Formula	Case	Theory	On-site force constant of Gd (in any direction) [eV/Å²]
cubic diamond (carbon)	substitutional Gd, charge -1	r²SCAN	38.9